Task: estimate the B2GP-PLYP-D3(BJ)//ωB97X-D3(BJ) result for the gas-phase EI fragmentation pathway RhH(CO) + e⁻ → Rh(CO) + H⁺ + 2e⁻ (remark: not checked against measurements).
Answer: thermochemical reaction threshold ΔE(0 K) 16.31 eV

Task: estimate the LAK ΔSCF on r²SCAN geometries result for an O atom (of a hydroxyl; neighbours Zn at 1.92 Å (which has 4 O), Zn at 2.05 Å (3 O); H at 0.982 Å; 0.98 Å from the defect) at interstitial H (charge -1; as a hydroxyl; nearest metals Zn at 2.5 Å, Zn at 2.5 Å, Zn at 2.6 Å, Zn at 2.8 Å and Zn at 3.0 Å) in non-crystalline In–Ga–Zn oxide with [In]:[Ga]:[Zn] = 1:3:6 (remark: a learned potential made the glass; it may ionize in a larger cell; metals trap two of the electrons, and in HSE06 such forms are almost never as stable as charge +1; without the cell's charged background, about 0.2 eV higher per unit of positive charge).
Answer: ΔEB(O 1s) with respect to the pristine-film O average 0.04 eV

Task: estimate the ωB97M-V/SMD//B3LYP-D4 result for the intermediate in the aqueous cleavage of the Si-O bond of Si(OH)3-OSiH3 (a cluster model of SiO2) by water (helped by F⁻) (3 further explicit waters, etchant at 1 mol/L, associative path; at this point: adduct).
Answer: Si(central)–O(leaving) Wiberg index 0.53, IAO net charge q(Si) of the central atom 1.86 e and net atomic charge of the leaving O from IAO population analysis -1.01 e

Task: estimate the rev-vdW-DF2 result for the reaction SiN(CH3)2* → N(CH3)2* + Si* on Si-terminated PtSi(011) (axes b < a < c).
Answer: r(N···Si) of the scissile bond in the transition structure 2.75 Å, absolute value of the transition-state imaginary frequency, frozen slab 116 cm-1, q_Bader(ads) at the TS -0.09 e and zero-point energy correction to the forward activation energy -0.03 eV

Task: estimate the harmonic transition-state theory on RPBE//rev-vdW-DF2 result for N2* dissociation to 2 N* on Ir(111).
Answer: base-10 logarithm of the forward reaction rate constant in s⁻¹ at 200 °C -16.6, base-10 logarithm of the forward reaction rate constant in s⁻¹ at 300 °C -11.6, base-10 logarithm of the forward reaction rate constant in s⁻¹ at 400 °C -8.1, 300 °C reverse rate constant per site at unit coverages, log10(k/s⁻¹) -7.3 and common logarithm of the reaction probability per molecule striking the surface from the gas at 300 °C -26.1

Task: estimate the LAK on r²SCAN geometries result for an O atom (bonded to 1 In, 2 Ga and 1 Zn; to 1 In, 1 Ga and 1 Zn without the defect; 3.31 Å from the defect) at interstitial H (charge +1; as a hydroxyl; nearest metals Ga at 2.5 Å, In at 2.7 Å, Zn at 3.0 Å, In at 3.2 Å and Ga at 3.6 Å) in InGaZnO4 (amorphous, quench rate = 270 K/ps) (remark: such values missed their lab check; a learned potential made the glass).
Answer: ¹⁷O C_Q -4.18 MHz

Task: estimate the DFT (PBEsol) result for tetragonal ZrO2 in P42/nmc with non-compensating O vacancies at 3.12% of the O sites (Zr32O62 cell, energetically most favorable orientation of this phase when held to the polar phase's (111) plane at -2% equibiaxial strain) (remark: the same calculation in r2SCAN+rVV10 missed its lab check).
Answer: direction-averaged clamped-strain static permittivity 37.9, strain-clamped static relative permittivity normal to the film, c axis at about 55° to the normal 38.9, lowest eigenvalue of the clamped static dielectric tensor 19.3, intermediate principal static dielectric constant at constant strain 42.6 and largest principal static dielectric constant at fixed strain 51.8

Q: What does PBE0-D3(BJ)//ωB97X-D3(BJ) give for the gas-phase DEA channel Zn(OAc)2 + e⁻ → Zn(OAc)⁻ (rearranged) + OAc (remark: not checked against measurements)?
A: The thermochemical reaction threshold ΔE(0 K) is 2.48 eV.

Q: What does DFT (r2SCAN) give for incorporated water (one molecule, as H2O or two hydroxyls) in amorphous In-Ga-Zn-O with [In]:[Ga]:[Zn] = 1:1:2 (at a site beside a void where it rests at charge 0 as two hydroxyls, with O bonded to Ga at 1.87 Å, Zn at 2.03 Å, and O bonded to Zn at 2.04 Å, Zn at 2.19 Å, In at 2.19 Å, Fermi level at the conduction band minimum, against water vapour) (remark: a learned potential made the glass; not checked against measurements, and a related check on crystals missed; without dispersion; one site in one model; includes a lasting rearrangement of the glass)?
A: The formation energy in charge state 0 is -1.02 eV.

Task: estimate the HSE06 on r²SCAN geometries result for an O atom (bonded to 1 In and 2 Ga; 3.81 Å from the defect) at interstitial H (charge -1; as H on metal; nearest metals Ga at 1.5 Å, Ga at 2.6 Å, Ga at 2.9 Å, In at 2.9 Å and In at 3.3 Å) in amorphous In-Ga oxide (In:Ga = 2:1) (remark: such values missed their lab check; a learned potential made the glass; usually not the lowest form at this charge; includes a lasting rearrangement of the glass).
Answer: ¹⁷O C_Q 5.87 MHz

Q: What does r²SCAN+rVV10 give for wurtzite GaN with Li on 2.08% of the cation sites and Ti on 4.17% of the cation sites (stress-free, one quasi-random Ga45Ti2LiN48 cell, single domain) (remark: not checked against measurements)?
A: The elastic constant C11 is 347 GPa, the elastic constant C12 is 135 GPa, the elastic constant C13 is 101 GPa, the elastic constant C33 is 375 GPa and the elastic constant C44 is 92 GPa.

Task: estimate the ωB97M-V//ωB97X-D3(BJ) result for gaseous MgCl(NHMe) (name: chloro(methylamido)magnesium).
Answer: ΔE_relax (cation, neutral geometry → cation geometry) -0.27 eV and E(anion//anion) − E(anion//neutral) -0.48 eV